DFT results

Task: estimate the r2SCAN+rVV10 result for an individual W atom on an uncovered TaC(100) substrate.
Answer: nearest-neighbor C distance at the lowest-energy site 1.91 Å, Δz from the clean surface's topmost atom, at the most stable binding site 1.73 Å, Bader charge at the preferred adsorption site 0.44 e and adatom local spin magnetic moment, magnitude, by Hirshfeld analysis at the energetically most favourable site 0.00 μ_B